Compound & Space group & Functional & Calculated band gap E$_{g}$ [eV] \\
\hline
YZrZn2 & P4/mmm & HISS & 0.00 \\